Q: What does r²SCAN give for W (space group Im-3m) (-2.25% uniaxial strain along [111], other dimensions held)?
A: The density of states N(E) averaged over approximately EF ± 0.2 eV is 0.389 states/eV per atom, the average vF is 8.610 10⁵ m/s and the uniaxial tensile stress (negative in compression) is -13.85 GPa.

Task: estimate the MS-PBEl result for orthorhombic ScMoN₂ (space group Pmm2) (on the lattice of VMoN2).
Answer: density of states N(E) averaged over approximately EF ± 0.2 eV 0.599 states/eV per atom and average vF 2.558 10⁵ m/s

Q: What does LDA give for orthorhombic ordered Hf₀.₅Zr₀.₅Ag₂ (space group Immm) (on the lattice of HfZrZn4)?
A: The density of states N(E) averaged over approximately EF ± 0.2 eV is 0.598 states/eV per atom.

Task: estimate the HSE12s result for orthorhombic Ta₃Mo₅ (space group Imm2) (at 8 GPa).
Answer: density of states N(E) averaged over approximately EF ± 0.2 eV 0.402 states/eV per atom

Q: What does WC give for orthorhombic Ge₅Si₄C (space group Imm2)?
A: The density of states N(E) averaged over approximately EF ± 0.2 eV is 0.096 states/eV per atom.

Q: What does PBEsol give for cubic Ni₂CoSn (space group F-43m) (remark: doubtful)?
A: The density of states N(E) averaged over approximately EF ± 0.2 eV is 1.458 states/eV per atom and the largest atomic spin magnetic moment is 0.750 μ_B.

Task: estimate the TASK result for BaFeGeO6 (space group P312).
Answer: density of states N(E) averaged over approximately EF ± 0.2 eV 0.536 states/eV per atom, spin polarization P close to the Fermi level 98.15 % and largest atomic spin magnetic moment 2.763 μ_B

Q: What does PBEsol+SOC give for tetragonal Ru₂CoPt₄Cu (space group P4/mmm)?
A: The density of states N(E) averaged over approximately EF ± 0.2 eV is 1.217 states/eV per atom, the largest atomic spin magnetic moment is 1.865 μ_B and the magnitude of the largest atomic orbital magnetic moment is 0.091 μ_B.

Task: estimate the HSE06 result for cubic MoPt₃ (space group Pm-3m) (-0.75% biaxial strain in the (001) plane).
Answer: density of states N(E) averaged over approximately EF ± 0.2 eV 0.539 states/eV per atom, spin polarization P close to the Fermi level 72.66 % and largest atomic spin magnetic moment 1.885 μ_B

Task: estimate the BEEF-vdW result for monoclinic Ta₅Al (space group C2/m).
Answer: density of states N(E) averaged over approximately EF ± 0.2 eV 0.810 states/eV per atom

Q: What does r²SCAN give for TiAl3-type VPt₃ (-3% uniaxial strain along [001])?
A: The density of states N(E) averaged over approximately EF ± 0.2 eV is 0.816 states/eV per atom, the average vF is 3.622 10⁵ m/s, the spin polarization P close to the Fermi level is 48.08 %, the largest atomic spin magnetic moment is 1.280 μ_B, the energy relative to the unstrained structure is 10.77 meV per atom and the uniaxial tensile stress (negative in compression) is -7.300 GPa.
As measured, unstrained VPt3 (phase not stated) has an ordered moment of 1 μB (for V, 1.7 K, atomically ordered).

Task: estimate the HSE06 result for monoclinic Al₂Mo₅ (space group C2/m).
Answer: density of states N(E) averaged over approximately EF ± 0.2 eV 0.492 states/eV per atom

Task: estimate the PBEsol result for MnAuLi (space group I4mm) (on the lattice of MnAuAg).
Answer: density of states N(E) averaged over approximately EF ± 0.2 eV 0.390 states/eV per atom, average vF 5.749 10⁵ m/s, spin polarization P close to the Fermi level -23.70 %, largest atomic spin magnetic moment 3.917 μ_B, MCA energy density (+ easy axis, − easy plane) -0.213 MJ/m³ and atomic orbital magnetic moment (most magnetic element) -0.002 μ_B

Q: What does PBEsol give for D022 VAl₃?
A: The density of states N(E) averaged over approximately EF ± 0.2 eV is 0.248 states/eV per atom, the average vF is 2.043 10⁵ m/s, the Hill shear modulus is 104.8 GPa, the Young's modulus E in the Hill approximation is 246.7 GPa, the C11 is 236.1 GPa and the C12 is 100.8 GPa.

Task: estimate the HSE06 result for LaPdCuLi (space group R3m) (+3.6% shear strain between [11-20] and [1-100]).
Answer: density of states N(E) averaged over approximately EF ± 0.2 eV 0.396 states/eV per atom, average vF 5.377 10⁵ m/s, energy relative to the unstrained structure 2.192 meV per atom and shear stress 0.907 GPa

Task: estimate the optB86b-vdW result for tetragonal Y₂Co₅P₂ (space group P4/mmm) (+1.5% biaxial strain in the (001) plane).
Answer: density of states N(E) averaged over approximately EF ± 0.2 eV 0.637 states/eV per atom, spin polarization P close to the Fermi level -29.87 % and largest atomic spin magnetic moment 0.439 μ_B

Task: estimate the LDA result for cubic IrSn₂ (space group Fm-3m) (+1.6% biaxial strain in the (001) plane).
Answer: density of states N(E) averaged over approximately EF ± 0.2 eV 0.468 states/eV per atom and average vF 7.072 10⁵ m/s

Q: What does r²SCAN give for trigonal AuAgPd₂In₂ (space group P3m1) (+2% biaxial strain in the (0001) plane)?
A: The density of states N(E) averaged over approximately EF ± 0.2 eV is 0.364 states/eV per atom and the direction-averaged in-plane stress σip (positive for tension) is 4.554 GPa.

Q: What does r²SCAN give for W4IrPt3 (space group Fmm2) (-1.6% uniaxial strain along [010])?
A: The density of states N(E) averaged over approximately EF ± 0.2 eV is 0.482 states/eV per atom, the energy relative to the unstrained structure is 7.164 meV per atom and the uniaxial tensile stress (negative in compression) is -9.399 GPa.

Q: What does mTASK give for Cd3NbAu4 (space group P4/mmm)?
A: The density of states N(E) averaged over approximately EF ± 0.2 eV is 0.354 states/eV per atom.

Q: What does SCAN give for cubic HfPdCdAl (space group F-43m)?
A: The density of states N(E) averaged over approximately EF ± 0.2 eV is 0.330 states/eV per atom and the average vF is 7.085 10⁵ m/s.

Task: estimate the MN15-L result for tetragonal RhPd₄Zn₅ (space group P4/mmm).
Answer: density of states N(E) averaged over approximately EF ± 0.2 eV 0.253 states/eV per atom

Task: estimate the r2SCAN+SOC result for hexagonal In₂ZrC (space group P6₃/mmc).
Answer: density of states N(E) averaged over approximately EF ± 0.2 eV 0.833 states/eV per atom

Task: estimate the PBEsol result for monoclinic Ta₂Fe₃Ni₄ (space group C2/m) (on the lattice of V2Fe3Ni4).
Answer: density of states N(E) averaged over approximately EF ± 0.2 eV 1.114 states/eV per atom, spin polarization P close to the Fermi level -21.85 % and largest atomic spin magnetic moment 1.253 μ_B

Q: What does BEEF-vdW give for tetragonal MnNiGa₄ (space group P4/mmm) (on the lattice of MnNiSi4)?
A: The density of states N(E) averaged over approximately EF ± 0.2 eV is 0.404 states/eV per atom, the spin polarization P close to the Fermi level is -12.64 % and the largest atomic spin magnetic moment is 1.922 μ_B.

Q: What does MS-PBEl give for tetragonal Ta₇Ni (space group I4/mmm) (at 4.5 GPa)?
A: The density of states N(E) averaged over approximately EF ± 0.2 eV is 0.707 states/eV per atom.

Task: estimate the optPBE-vdW result for cubic CeLi₂In (space group Fm-3m).
Answer: density of states N(E) averaged over approximately EF ± 0.2 eV 1.873 states/eV per atom, average vF 0.625 10⁵ m/s, spin polarization P close to the Fermi level 85.68 % and largest atomic spin magnetic moment 0.931 μ_B

Q: What does HSE06 give for rhombohedral Mg₃Ru₂In₂ (space group R-3m)?
A: The density of states N(E) averaged over approximately EF ± 0.2 eV is 0.279 states/eV per atom, the Hill shear modulus is 46.25 GPa, the Young's modulus E in the Hill approximation is 119.0 GPa, the C11 is 187.3 GPa, the C12 is 101.2 GPa and the C13 is 27.72 GPa.

Task: estimate the r²SCAN result for HfTi2Cr2N5 (space group R3m) (-1.2% biaxial strain in the (10-10) plane).
Answer: density of states N(E) averaged over approximately EF ± 0.2 eV 0.282 states/eV per atom, spin polarization P close to the Fermi level -25.65 %, largest atomic spin magnetic moment 2.373 μ_B, energy relative to the unstrained structure 4.971 meV per atom and direction-averaged in-plane stress σip (positive for tension) -6.976 GPa

Q: What does r²SCAN give for monoclinic Sr₃Al₂Cd₄ (space group C2/m)?
A: The density of states N(E) averaged over approximately EF ± 0.2 eV is 0.467 states/eV per atom, the Hill shear modulus is 23.10 GPa, the Young's modulus E in the Hill approximation is 57.36 GPa, the Poisson's ratio (Voigt–Reuss–Hill average) is 0.242, the vL (polycrystal) is 3.680 km/s and the aggregate shear-wave velocity VS is 2.148 km/s.

Task: estimate the AM05 result for trigonal Cr₂NbWN₄ (space group P3m1) (+1.6% biaxial strain in the (0001) plane).
Answer: density of states N(E) averaged over approximately EF ± 0.2 eV 0.427 states/eV per atom

Q: What does rSCAN give for WTi2Al3 (space group Amm2) (-1.2% uniaxial strain along [001])?
A: The density of states N(E) averaged over approximately EF ± 0.2 eV is 0.637 states/eV per atom.